Simulation summary

crystal; space group; theory; remark; spin polarisation of the electronic states near the Fermi level [%]
rhombohedral Sb2MnFeO6; R3; PBE; "not the ground state; doubtful"; -48.23